r2SCAN meta-GGA predicts that MoP2 (Cmc21) (+1% biaxial strain in the (100) plane) has a lowest ω_opt(Γ) (< 0 if imaginary) of 212.2 1/cm.
MACE-MPA-0 (machine-learned potential) predicts that the indium gallium aluminum nitride InGaAl2N4 (C2/m, monoclinic) (at 4 GPa) has a lowest ω_opt(Γ) (< 0 if imaginary) of 112.5 1/cm.
r2SCAN meta-GGA gives NbFe2Ni (P4/mmm) (at 2.5 GPa) a lowest ω_opt(Γ) (< 0 if imaginary) of 177.2 1/cm.
PET-OMAD-S (machine-learned potential) predicts that the beryllium thallium aluminum selenide BeTlAlSe4 (I-4, tetragonal) has a lowest ω_opt(Γ) (< 0 if imaginary) of 61.54 1/cm.
HSE06 hybrid DFT gives the lanthanum oxide LaO2 (C2/m, monoclinic) a lowest ω_opt(Γ) (< 0 if imaginary) of 102.4 1/cm.
r2SCAN meta-GGA gives the indium gallium aluminum phosphide InGa2AlP4 (P-42m, tetragonal) a lowest ω_opt(Γ) (< 0 if imaginary) of 86.42 1/cm, an average lattice thermal conductivity at 300 K of 44.92 W/m·K, a κ_lat ⊥ c at 300 K of 43.81 W/m·K, a c-axis component of the lattice thermal conductivity tensor at 300 K of 47.16 W/m·K and a directionally averaged lattice thermal conductivity at 300 K without isotope scattering of 45.82 W/m·K.
MACE-MPA-0 (machine-learned potential) predicts that La2PtCu (Amm2) (-2.4% biaxial strain in the (100) plane) has a lowest ω_opt(Γ) (< 0 if imaginary) of 63.76 1/cm.
GFN1-xTB (tight binding) gives AgBrCl (P21/m, monoclinic) (+2% uniaxial strain along [010], other dimensions held) (remark: doubtful: it relaxed to a cell whose proportions differ from the given one's by over 8%) a lowest ω_opt(Γ) (< 0 if imaginary) of 26.96 1/cm.
PET-MAD-S 1.6 (machine-learned potential) predicts that the Ta-Zn-Al compound Ta2ZnAl (Amm2, orthorhombic) has a lowest ω_opt(Γ) (< 0 if imaginary) of 85.05 1/cm.
GGA-PBEsol gives SrBiAsO6 (P312, trigonal) a lowest ω_opt(Γ) (< 0 if imaginary) of 106.7 1/cm.
GGA-PBEsol predicts that In4S2Te3Se (P1, triclinic) (+2% biaxial strain in the (010) plane) has a lowest ω_opt(Γ) (< 0 if imaginary) of 30.61 1/cm.
GGA-PBEsol gives Mg2ScCu (P4mm) a lowest ω_opt(Γ) (< 0 if imaginary) of 141.7 1/cm, a basal-plane resistivity due to electron-phonon scattering at 300 K of 11.22 μΩ·cm, a 300 K lattice-scattering resistivity along c of 13.92 μΩ·cm, an electron-phonon coupling parameter of 0.285 and an electronic MFP λe (T = 300 K) of 9.817 nm.
EAM (force field) predicts that the Ta-Mo compound TaMo6 (R-3m, rhombohedral) (+1% biaxial strain in the (0001) plane) has a lowest ω_opt(Γ) (< 0 if imaginary) of 135.0 1/cm.
HSE06 hybrid DFT predicts that TiRu5 (Cmmm) has a lowest ω_opt(Γ) (< 0 if imaginary) of 92.73 1/cm.
PET-OMat-S (machine-learned potential) predicts that HfZr2MoN4 (P3m1) has a lowest ω_opt(Γ) (< 0 if imaginary) of 86.02 1/cm.
r2SCAN meta-GGA predicts that ZrSiC2 (P3m1, trigonal) (at 10 GPa) has a lowest ω_opt(Γ) (< 0 if imaginary) of 173.7 1/cm, an average lattice thermal conductivity at 300 K of 43.15 W/m·K, a κ_lat ⊥ c at 300 K of 52.51 W/m·K, a c-axis component of the lattice thermal conductivity tensor at 300 K of 24.41 W/m·K and a directionally averaged lattice thermal conductivity at 300 K without isotope scattering of 45.72 W/m·K.